DFT results

HSEsol+SOC gives Mg₂AuRh (space group Fm-3m, No. 225) (on the lattice of Mg2AuAg) a calculated bandgap energy of 0.0 eV.